DFT results

monoclinic ZrO2 in P21/c, Ga on Zr's site next to Ge on Zr's site, charge 0, spin 1/2, about C1 symmetry, nucleus: Zr with 7 O at 2.04 to 2.37 Å, 4.83 Å from the atom with the most spin by PBEsol on HSE06 geometries (remark: a lower, rearranged state exists; the isotropic part lacks core polarization) => b(⁹¹Zr) (axial hf coupling, A∥ = a + 2b) -0.38 MHz
wurtzite AlN in P63mc, Zn on Al's site next to Zr on Al's site, charge +1, spin 1/2, about Cs symmetry, nucleus: Zr with 5 N at 2.03 to 2.93 Å, part of the defect, 4.98 Å from the atom with the most spin by r²SCAN on HSE06 geometries (remark: the isotropic part lacks core polarization; in a test radical the isotropic part was over 25% off the all-electron value) => b(⁹¹Zr) (axial hf coupling, A∥ = a + 2b) -1.31 MHz
HfZrO4 in Pc, complex formed by a vacant oxygen site and magnesium at the hafnium position, polar orthorhombic phase, Hf and Zr in alternate (001) planes, charge +1, spin 1/2, on the O site with 2 Hf and 1 Zr at a mean 2.11 Å, about C1 symmetry, nucleus: Zr with 7 O at 2.10 to 2.22 Å, 2.15 Å from the atom with the most spin by HSE06 hybrid DFT (remark: this charge is never the stable one; the isotropic part lacks core polarization) => b(⁹¹Zr) (axial hf coupling, A∥ = a + 2b) 0.55 MHz
zircon (ZrSiO4), complex formed by a vacant silicon site and a vacant oxygen site, charge -1, spin 1/2, about C1 symmetry, nucleus: Zr with 8 O at 2.00 to 2.40 Å, 2.15 Å from the atom with the most spin by PBEsol on HSE06 geometries (remark: this charge is never the stable one; the isotropic part lacks core polarization) => b(⁹¹Zr) (axial hf coupling, A∥ = a + 2b) -2.11 MHz
m-HfO2, complex formed by zirconium at the hafnium position and sulfur at the oxygen position, charge +1, spin 1/2, on the O site with 3 Hf at a mean 2.08 Å, about C1 symmetry, nucleus: Zr with 6 O at 2.04 to 2.23 Å and 1 S at 2.89 Å, part of the defect, 2.89 Å from the atom with the most spin by HSE06 hybrid DFT (remark: this charge is never the stable one; the isotropic part lacks core polarization) => b(⁹¹Zr) (axial hf coupling, A∥ = a + 2b) -2.98 MHz